SnSi4C3Ge2 in R3m
functional: SevenNet-0 (machine-learned potential)
C44: 38.32 GPa

WMoN2 in Pmm2, substitutional S on the N site (next to 4 Mo and 2 W), 12.5% S doping
functional: PBE
density of states N(E) averaged over approximately EF ± 0.4 eV: 0.558 states/eV per atom

In3GaSe2S2 in P3m1, As substituting for S (site 2 of 2), 1 in 8
functional: PBE0
remark: doubtful
total spin magnetic moment of the cell: 0.500 Bohr magnetons
largest local spin magnetic moment μ_spin: 0.128 Bohr magnetons

GaAlPAs in Pmm2, neutral antisite As on the Al sublattice (site 3 of 3), 24-atom simulation cell, with respect to the elemental phases
functional: SevenNet-l3i5 (machine-learned potential)
defect formation energy: 1.8 eV

Cd3SSeTe in P3m1, substitutional As on the S site (site 2 of 2), 1/6 substitution
functional: r2SCAN
substitution energy: 2.0 eV

B1 zirconium nitride, (0 0 1) face, film thickness 9.2 Å
functional: PBE
density of states N(E) averaged over approximately EF ± 0.2 eV: 0.445 states/eV per atom

Fe2SeTe in P-6m2, (11-20) face, film thickness 6.0 Å
functional: PBE
average nearest-neighbor distance: 2.350 angstrom
separation of the film's two opposite outermost atomic planes: 6.200 angstrom
minimum atomic pair distance r_min: 2.219 angstrom

In4AlPAs4 in Cm, neutral In vacancy defect (site 1 of 4), 30-atom simulation cell, with respect to the elemental phases
functional: LAK
remark: doubtful: it includes the strain energy of another functional's geometry
defect formation energy: 4.1 eV